DFT results

At the GGA-PBEsol level, a two-dimensional structure of magnesium chloride shows a harmonic mean of the directional hole effective masses of 0.988 m_e.
At the GGA-PBEsol level, gallium phosphate [I-4] (+1.2% uniaxial strain along [110]) shows an energy relative to the unstrained structure of 0.093 meV per atom and an axial stress under uniaxial loading (tensile positive) of 0.396 GPa.
At the BLYP level, H-phase Ti2AlN (-1% biaxial strain in the (0001) plane) shows an electronic density of states near the Fermi level (within about 0.2 eV) of 0.468 states/eV per atom.
At the GGA-PBEsol level, PdPtSe2 [P-3m1] shows a bulk modulus B0 of 137 GPa.
According to GGA-PBE, RuCo2NiSi8 [R3m] has a cell length a of 3.808 angstrom, a c lattice constant of 38.67 angstrom, a crystal density of 5.153 g/cc and a mean nearest-neighbour distance of 2.317 angstrom.
At the SevenNet-0 (machine-learned potential) level, AuPb2Ga2 [Aea2] shows a Voigt–Reuss–Hill shear modulus of 5.25 GPa and an E_Hill of 15.10 GPa.
At the GGA-PBEsol level, BaCaTi2O6 [P4/mmm] (+1.5% biaxial strain in the (001) plane) shows an energy relative to the unstrained structure of 5.790 meV per atom and an average in-plane stress (tensile positive) of 5.303 GPa.
At the WC level, TaMn2Al [Fm-3m] shows an electronic density of states near the Fermi level (within about 0.2 eV) of 0.767 states/eV per atom, a Fermi velocity averaged over the Fermi surface of 2.297 10⁵ m/s, a spin polarization ratio near the Fermi energy of -92.75 % and a highest spin magnetic moment among all atomic sites of 1.106 μB.
According to HSE, a two-dimensional structure of Sn2SSe has a calculated smallest valence-to-conduction band gap at the same k-point of 1.359 eV.
According to r2SCAN+rVV10, Cd3MnTe4 [Pmm2] has a net magnetic moment μ of 0.00 μB/atom.
According to TPSS, AuCu2AsTe4 [P-42m] (remark: doubtful: it includes the strain energy of another functional's geometry) has a ΔEf of 0.09 eV per atom.
According to GGA-PBEsol, Ti3Mo5 [C2/m] (on the lattice of W3Mo5) has an electronic density of states near the Fermi level (within about 0.2 eV) of 1.093 states/eV per atom.
According to GGA-PBEsol, Cd3Zn2S3Se2 [R3m] (-4.5% uniaxial strain along [1-100], other dimensions held) has a me* of 0.11 m_e.
According to PET-OMat-S (machine-learned potential), Co2AuIn2 [P3m1] has a Voigt–Reuss–Hill shear modulus of 38.33 GPa, an E_Hill of 101.9 GPa, a stiffness matrix element C11 of 145.0 GPa, a stiffness matrix element C12 of 83.55 GPa, a stiffness matrix element C13 of 55.91 GPa and a stiffness matrix element C33 of 215.7 GPa.
According to GGA-PBE, ScNbSi2 [Pmc2_1] (-1.5% biaxial strain in the (001) plane) has an electronic density of states near the Fermi level (within about 0.2 eV) of 0.271 states/eV per atom, an energy relative to the unstrained structure of 6.396 meV per atom and an average in-plane stress (tensile positive) of -4.096 GPa.
At the HSE level, GaAl2As3 [P3m1] (+2.4% biaxial strain in the (0001) plane) shows a calculated smallest valence-to-conduction band gap at the same k-point of 1.425 eV.